Computed values

TM predicts that Mn2C (P63/mmc, #194) has an enthalpy of formation of -0.1 eV/atom.